The reaction O-[C3H9Si]* + CoCp2 → O-Co(C5H5)* + [C3H9Si]C5H5 (CoCp2 = bis(cyclopentadienyl)cobalt) at a full inhibitor layer of (dimethylamino)trimethylsilane (bound by SiMe3(NMe2) + H* → SiC3H9* + C2H7N; 2.8 per nm²) on a-SiO2 with a surface OH coverage of 4.1 per nm² (1.45 nm² surface unit cell) was studied in rev-vdW-DF2//r²SCAN+rVV10 (remark: not checked against measurements; from a constrained structure, not a true saddle; one patch of a glass that a learned potential made; the slab has a lower form), where its energy of the transition state with respect to the separated reactants equals 3.10 eV and its barrier height measured from the adsorbed state equals 3.54 eV.

The reaction SiMe3(NMe2) → SiMe3* + NMe2* (SiMe3(NMe2) = (dimethylamino)trimethylsilane) on Ir (111), bare (A = 1.02 nm², P = 10 Pa) was studied in transition-state theory on rev-vdW-DF2//r²SCAN+rVV10 (remark: this method missed its lab check on sticking probabilities; a structure isn't fully relaxed; with estimated vibrations), where its log10[k(250 °C)/s⁻¹] for the adsorbed precursor state reacting equals 2.0.

rs-AlN with 50 cation% Lu (no applied stress, one SQS realization with cell contents Al24Lu24N48) was studied in DFT-LDA (remark: the same calculation in r2SCAN+rVV10 missed its lab check), where its ΔE relative to wurtzite equals 82.0 meV per formula unit.

Within r²SCAN-D4//ωB97X-D3(BJ), the gas-phase reaction e + TiCl(NH2)3 → Ti(NH2)3 + Cl⁺ + 2e (remark: not checked against measurements) is found to have a thermodynamic threshold (T = 0 K) of 17.75 eV.